DFT (PBEsol) run on RePd₇Pt (Imm2) finished: density of states within about 0.2 eV of the Fermi energy = 1.058 states/eV per atom
vdW-DF-C09 run on Sn₃S₂Te₄ (P3m1) finished: density of states within about 0.2 eV of the Fermi energy = 0.313 states/eV per atom
DFT (PBEsol) run on FePtPd2 (P3m1), on the lattice of FeCoPd2 finished: density of states within about 0.2 eV of the Fermi energy = 0.969 states/eV per atom, mean Fermi velocity ⟨vF⟩ = 3.498 10⁵ m/s, spin polarization near the Fermi level = 14.87 %, largest single-site spin moment (m_max) = 2.754 Bohr magnetons
rVV10+SOC run on Mg₄NiSTe₄ (I4̄) finished: density of states within about 0.2 eV of the Fermi energy = 0.533 states/eV per atom, largest single-site spin moment (m_max) = 1.056 Bohr magnetons, maximum magnitude of the site-projected orbital moment = 0.065 Bohr magnetons
DFT (LDA) run on TaNi₄ (R3̄m) finished: density of states within about 0.2 eV of the Fermi energy = 1.645 states/eV per atom, spin polarization near the Fermi level = -49.37 %, largest single-site spin moment (m_max) = 0.544 Bohr magnetons
DFT (PBEsol) run on WOs3 (Pmmn) finished: density of states within about 0.2 eV of the Fermi energy = 0.781 states/eV per atom, Hill shear modulus = 238.9 GPa, Young's modulus E in the Hill approximation = 598.0 GPa, VRH Poisson's ratio = 0.252, isotropic aggregate VP = 5.737 km/s, transverse acoustic velocity vT in polycrystalline form = 3.305 km/s
DFT (r2SCAN) run on MoNi₅Al₄ (P4/mmm), +1.5% (001) biaxial strain finished: density of states within about 0.2 eV of the Fermi energy = 0.623 states/eV per atom, strain energy = 2.627 meV/atom, half-trace of the in-plane stress tensor (compression negative) = 2.589 GPa
DFT (r2SCAN) run on Ba₂Zn₂Ge (C2/c), in the Ba₂Zn₂Sn lattice (remark: doubtful) finished: density of states within about 0.2 eV of the Fermi energy = 0.620 states/eV per atom
SCAN+rVV10 run on SnCd2S2Se (I4mm), +1.5% biaxial strain in the (110) plane finished: density of states within about 0.2 eV of the Fermi energy = 0.125 states/eV per atom
DFT (LDA) run on ZrNi₂Sb (Fm3̄m) finished: density of states within about 0.2 eV of the Fermi energy = 0.356 states/eV per atom, mean Fermi velocity ⟨vF⟩ = 6.177 10⁵ m/s
hybrid DFT (HSE06) run on YTi₂Ge₄ (Immm) finished: density of states within about 0.2 eV of the Fermi energy = 0.391 states/eV per atom
DFT (LDA) run on IrCu₅ (P4/mmm) finished: density of states within about 0.2 eV of the Fermi energy = 0.644 states/eV per atom
DFT (PBEsol) run on ordered In₀.₅Ga₀.₅Bi (C2/m), +0.8% (001) biaxial strain finished: density of states within about 0.2 eV of the Fermi energy = 0.482 states/eV per atom, strain energy = 0.765 meV/atom, half-trace of the in-plane stress tensor (compression negative) = 0.530 GPa
WC run on NbV₅ (P3̄m1), ε_[0001] = +1%, uniaxial finished: density of states within about 0.2 eV of the Fermi energy = 1.683 states/eV per atom
TM run on NbRh₃ (P6₃/mmc) finished: density of states within about 0.2 eV of the Fermi energy = 0.640 states/eV per atom
hybrid DFT (HSE06) run on LaPd₄Al₃ (C2/m), -1% (0001) biaxial strain finished: density of states within about 0.2 eV of the Fermi energy = 0.373 states/eV per atom
rev-vdW-DF2 run on NbWMoS₆ (P3m1), +3% strain along [112̄0], no Poisson relaxation finished: density of states within about 0.2 eV of the Fermi energy = 0.311 states/eV per atom
HSE03 run on FeMnNi₃ (Imm2) finished: density of states within about 0.2 eV of the Fermi energy = 0.354 states/eV per atom, spin polarization near the Fermi level = -37.44 %, largest single-site spin moment (m_max) = 3.804 Bohr magnetons
BEEF-vdW run on TiHf₅NiPt (Pmm2) finished: density of states within about 0.2 eV of the Fermi energy = 1.202 states/eV per atom
MS1 run on A15 V3Pt (Pm-3n), -1% uniaxial strain along [111] finished: density of states within about 0.2 eV of the Fermi energy = 1.296 states/eV per atom
TPSS run on HfIr₅Al₄ (P4/mmm), ε_[001] = +2.25%, uniaxial finished: density of states within about 0.2 eV of the Fermi energy = 0.221 states/eV per atom, strain energy = 5.531 meV/atom, uniaxial tensile stress (negative in compression) = 5.632 GPa
optB88-vdW run on TiIrO₃ (R3c) finished: density of states within about 0.2 eV of the Fermi energy = 0.634 states/eV per atom, spin polarization near the Fermi level = 65.15 %, largest single-site spin moment (m_max) = 0.575 Bohr magnetons
DFT (r2SCAN) run on Pd₄MnNi₄ (I4/mmm) finished: density of states within about 0.2 eV of the Fermi energy = 0.717 states/eV per atom, spin polarization near the Fermi level = -63.64 %, largest single-site spin moment (m_max) = 3.881 Bohr magnetons
DFT (r2SCAN) run on BiInSb₂Te₆ (Imm2) finished: density of states within about 0.2 eV of the Fermi energy = 0.440 states/eV per atom